DFT results

formula; symmetry; case; method; remark; formation energy [eV]
NaBeP; P6_3/mmc, hexagonal; neutral sodium on the beryllium site, 54-atom supercell, referenced to the pure elements; r²SCAN; -; 2.58
Ti2NbSi2; P4/mbm; neutral Nb vacancy, 30-atom cell, from the pure elements; r²SCAN; -; 3.66
YZnSbO; P4/nmm, tetragonal; neutral yttrium vacancy, 32-atom supercell, referenced to the pure elements; GGA-PBEsol; -; 4.61
Fe2Ge3; P-4c2; neutral Fe vacancy (site 3 of 3), 40-atom cell, Ge-rich; r2SCAN+rVV10; doubtful: it includes the strain energy of another functional's geometry; 1.64
PdF3; R-3c, rhombohedral; neutral palladium vacancy, supercell size: 32 atoms, chemical potential limit: Pd-rich; PET-OMAD-S (machine-learned potential); -; 3.30
Ta3Nb2C2N3; P3m1, trigonal; neutral carbon on the nitrogen site (next to 6 Nb), 40-atom supercell, referenced to the pure elements; r²SCAN; -; 2.18
Zr5Pb3Sb; P6_3/mcm, hexagonal; neutral zirconium on the lead site, 36-atom supercell, referenced to the pure elements; rev-vdW-DF2; doubtful: it includes the strain energy of another functional's geometry; 1.44
ZrCd; P4/nmm, tetragonal; neutral cadmium vacancy, supercell size: 36 atoms, chemical potential limit: Cd-rich; MS-B86bl; doubtful: it includes the strain energy of another functional's geometry; 1.34
Na2MnSiO4; Pc, monoclinic; neutral oxygen vacancy (site 2 of 4), 32-atom supercell, referenced to the pure elements; HSE; doubtful: it includes the strain energy of another functional's geometry; 5.59
NbTi3O8; C2/m, monoclinic; neutral titanium vacancy (site 2 of 2), 36-atom supercell, referenced to the pure elements; r²SCAN; -; 7.48
BaAlGe; P-6m2, hexagonal; neutral germanium on the aluminum site, 24-atom supercell, referenced to the pure elements; r²SCAN; doubtful: it includes the strain energy of another functional's geometry; 0.07
rock-salt PbPo; -; neutral lead on the polonium site, supercell size: 32 atoms, chemical potential limit: Po-rich; LDA; doubtful; 1.79
HfTi3C2; P63/mmc; neutral H interstitial, 48-atom cell, from the pure elements; r²SCAN; -; -0.72
ordered In1.5Al0.5NP; Amm2, orthorhombic; neutral phosphorus vacancy, 32-atom supercell, referenced to the pure elements; LDA; doubtful: it includes the strain energy of another functional's geometry; 1.25
ordered RbMg0.5Cd0.5F3; P4/mmm, tetragonal; neutral cadmium vacancy, 40-atom supercell, referenced to the pure elements; GGA-PBEsol; doubtful; 7.40
AlSeAt; C2/m, monoclinic; neutral astatine vacancy, 36-atom supercell, referenced to the pure elements; rVV10; -; 2.07